First-principles data

Within PBEsol, In2GaAl2As5 in R3m is found to have a V/N of 24.9 A^3/atom. orthorhombic strontium cobalt indium oxide Sr4Co2In2O9 in Fmmm, #69 was studied in PBE+U, where its V/N equals 16.0 A^3/atom.